DFT results

At the r2SCAN level, Ti2TaSn (P4/mmm) shows a D(E) averaged from about 0.2 eV below to about 0.2 eV above E$_{F}$ of 0.631 states/eV per atom, a mean magnitude of the group velocity on the Fermi surface of 3.850 10⁵ m/s, an orientationally averaged unscreened plasma frequency of 3.926 eV, a bare in-plane plasma frequency ω$_{p}$,ab of 3.957 eV, a Drude ħω_p (c-axis component) of 3.865 eV and a bulk resistivity × MFP, directional mean of 13.90 10⁻¹⁶ Ω m².

According to LDA, tetragonal ZrRuPdSi$_{2}$ (I$\bar{4}$m2, #119) has a D(E) averaged from about 0.2 eV below to about 0.2 eV above E$_{F}$ of 0.409 states/eV per atom.

At the rMS-RPBEl level, tetragonal Y$_{2}$HfO$_{3}$ (I4/mmm, #139) shows a D(E) averaged from about 0.2 eV below to about 0.2 eV above E$_{F}$ of 0.344 states/eV per atom.

At the HISS level, TaRh2 (Cmcm) (-3.6% biaxial strain in the (010) plane) shows a D(E) averaged from about 0.2 eV below to about 0.2 eV above E$_{F}$ of 0.439 states/eV per atom, a strain energy of 56.55 meV per atom and a mean in-plane stress σ$_{∥}$ (positive = tensile) of -16.76 GPa.

At the vdW-DF3-opt2 level, AlPbTe3 (P-31m) shows a D(E) averaged from about 0.2 eV below to about 0.2 eV above E$_{F}$ of 0.687 states/eV per atom.

At the vdW-DF2 level, HfIr2In (P4/mmm) shows a D(E) averaged from about 0.2 eV below to about 0.2 eV above E$_{F}$ of 0.384 states/eV per atom and a mean magnitude of the group velocity on the Fermi surface of 5.607 10⁵ m/s.

According to HSE06, Ta$_{2}$GaC MAX phase (uniaxial strain ε = +2.4% along [1$\bar{1}$00]) has a D(E) averaged from about 0.2 eV below to about 0.2 eV above E$_{F}$ of 0.326 states/eV per atom, a strain energy of 7.364 meV per atom and a uniaxial stress (+ tensile, − compressive) of 6.189 GPa.

At the HSE06 level, tetragonal ZrCdGa$_{2}$ (P4/mmm, #123) shows a D(E) averaged from about 0.2 eV below to about 0.2 eV above E$_{F}$ of 0.258 states/eV per atom, a G$_{H}$ of 55.84 GPa, a Hill-averaged Young's modulus of 141.2 GPa, a C11 of 169.9 GPa, a C12 of 66.81 GPa and a C13 of 59.34 GPa.

At the PBEsol level, hexagonal Ti$_{2}$S (P6$_{3}$/mmc, #194) (keeping the Zr$_{2}$S lattice) shows a D(E) averaged from about 0.2 eV below to about 0.2 eV above E$_{F}$ of 0.964 states/eV per atom, an orientationally averaged unscreened plasma frequency of 2.244 eV, a bare in-plane plasma frequency ω$_{p}$,ab of 2.098 eV, a Drude ħω_p (c-axis component) of 2.512 eV, a bulk resistivity × MFP, directional mean of 23.73 10⁻¹⁶ Ω m² and a ρ$_{0λ}$ within the basal plane of 26.21 10⁻¹⁶ Ω m².

At the N12 level, Al4AsSbBi2 (P2/m) (at 1.5 GPa) shows a D(E) averaged from about 0.2 eV below to about 0.2 eV above E$_{F}$ of 0.400 states/eV per atom.

According to r2SCAN+SOC, tetragonal Ti$_{6}$IrPd (I4/mmm, #139) has a D(E) averaged from about 0.2 eV below to about 0.2 eV above E$_{F}$ of 1.066 states/eV per atom.

According to PBEsol, tetragonal CdY$_{2}$Ag (P4/mmm, #123) ((001)-plane biaxial strain: -2.4%) has a D(E) averaged from about 0.2 eV below to about 0.2 eV above E$_{F}$ of 0.966 states/eV per atom, a mean magnitude of the group velocity on the Fermi surface of 3.017 10⁵ m/s, a strain energy of 4.184 meV per atom and a mean in-plane stress σ$_{∥}$ (positive = tensile) of -1.004 GPa.